First-principles data

## Mo3Si (space group Pm-3n), interstitial Cl, another low site, Cl next to 1 Si and 3 Mo, 1.39 Å from the nearest ideal Si site
r2SCAN results
remark: not checked against measurements
energy relative to the most stable r2SCAN site (Cl with 1 Si and 3 Mo neighbors) excluding zero-point energy: 0.06 eV